formula; case; functional; remark; E_surf (mean of both faces, relative to the crystal and free HCl and H2O at 0 K) [J m-2]; total energy referenced to the monoclinic (P21/c) bulk crystal and isolated HCl and H2O at T = 0 K [meV per cation]; parent-crystal ΔE vs. bulk monoclinic (P21/c) [meV per cation]; E_sub per substitution of 2 Cl for one O on the pristine slab, using HCl and producing H2O (negative when energetically favoured) [eV]; absolute vacuum-level difference between the two surfaces [eV]; ΔIP vs. bare film (bulk VBM reference, mean of both surfaces) [eV]
a free-standing (101) film of 5 cation layers cut from tetragonal (P42/nmc) HfO2; indexed on a 3.6 × 3.6 × 5.2 Å cell, with 1 × (O replaced by 2 Cl) on each face per 45 Å² cell; r2SCAN+rVV10; not checked against measurements; 0.7; 334.3; 127.8; -2.278; 0.00; 1.01